Calculated properties

formula & space group & system & functional & result \\
\hline
Ba4SrCa3 & P4/mmm & - & DFT-PBEsol & density of states within about 0.4 eV of the Fermi level 1.522 states/eV per atom \\
rhombohedral Sc₂VAlO₆ & #146 & tin-for-vanadium substitution (Sn(V)), site fraction 1/4 & DFT-PBEsol & substitution energy 2.6 eV \\
orthorhombic TaRu₃Co₂Al₄ (010) & #38 & 8.4 Å thick & DFT-r2SCAN & net magnetic moment 0.2 μB/atom \\
FeCo₄ & - & slab cut parallel to the (0001) plane, ~8 Å slab cut parallel to {111} of the cubic parent structure, with Ni occupying the outermost Co sites & DFT-PBEsol & mean distance to the nearest neighbour 2.302 Å; height between the outermost atoms 7.021 Å; distance from a replaced site to the nearest atom of the rest of the film 2.322 Å \\